Within GGA-PBEsol, a S-for-P substitution (S_P) (next to 2 Al and 2 In) in Al2In4N3P3 in Cm, No. 8 (sublattice concentration 1/9) is found to have a substitutional energy of -1.32 eV.